Formula, Symmetry, System, Theory, Result
Ni4CoAc, Cmmm, -, PBEsol, volume 14.3 Å³/atom
VMn2S4, P-1, -, HSE06+D3, magnetic moment 0.00 μ_B/atom
Mn3V2Ge, Immm, -, r2SCAN, ΔEf -0.27 eV per atom
Ti2Mn3Ga, P63/mmc, -, r2SCAN, ΔEf -0.23 eV per atom
Y11Sb5O28, Pm, -, G0W0 with spin-orbit coupling, theoretical band gap Eg 4.21 eV
MoFe3Au3ZnSn, Immm, -, r2SCAN, theoretical band gap Eg 0.00 eV
Sc2CaSrO5, C2/m, -, r2SCAN, volume 12.9 Å³/atom
GeF4, I-43m, -, r2SCAN, magnetic moment 0.00 μ_B/atom
Ta2CoO7, P21/m, -, r²SCAN+U+rVV10, mass density 7.93 g/cm³; decomposition energy ΔEd (compound minus competing phases) 115 meV atom⁻¹
LiScP, P-62m, -, r2SCAN, mass density 2.88 g/cm³; decomposition energy ΔEd (compound minus competing phases) 51 meV atom⁻¹; E_coh per atom 4.09 eV per atom; N(EF) 0.37 per eV per atom
W3O8, C2/m, -, r²SCAN+U, "largest site-resolved magnetic moment 0.85 Bohr magnetons; magnetization 0.00 T; lowest energy among non-FM spin configurations, referenced to FM -30 meV per magnetic atom"
In5ScO4, P2/m, -, r2SCAN, ΔEf -1.60 eV per atom
Fe3Al2Si, P-3m1, "double counting: fixed, bands: r2scan, kelvin: 600", r²SCAN+DMFT at 600 K with a fixed double counting, "DMFT magnetic-ion character of the band-edge states (lesser of the two edge values, 0 if there is no gap or a broad band defines it) 0.00 %"
Al2MgSiO6, P21/c, -, r2SCAN, volume 9.7 Å³/atom
MoInN2, P-3m1, -, r2SCAN, mass density 7.59 g/cm³; decomposition energy ΔEd (compound minus competing phases) 53 meV atom⁻¹; E_coh per atom 4.72 eV per atom; N(EF) 0.18 per eV per atom
Ga3FeN4, P3m1, -, r2SCAN, magnetic moment 0.00 μ_B/atom